First-principles data

Formula & Case & Theory & Remark & Lower limit of the base-10 logarithm of the rate of uptake on TiN(100) relative to that on SiO₂ at 150 °C & Lower limit of the base-10 logarithm of the rate of uptake on TiN(100) relative to that on SiO₂ at 250 °C & log10(r_TiN(100)/r_SiO₂) upper bound (150 °C) & log10(r_TiN(100)/r_SiO₂) upper bound (250 °C) \\
\hline
clean TiN(100) vs. a-SiO₂ with 4.1 OH/nm² & initial uptake of tricarbonyl(1,3-cyclohexadiene)ruthenium after the inhibitor (dimethylamino)trimethylsilane (100 Pa; a full layer wherever it stays), precursor at 10 Pa & transition-state theory on r²SCAN+rVV10 (no better than guessing on published processes) & this method missed its lab check on sticking probabilities; first steps on ideal surfaces, not a film's selectivity; one patch of a glass that a learned potential made; the limits are for a further step that takes 1 s or no time; the slab has a lower form; this approach missed its lab check on selectivity; uptake on SiO2 is rough; uptake on TiN(100) may be too high & 23.9 & 19.1 & 53.8 & 45.1 \\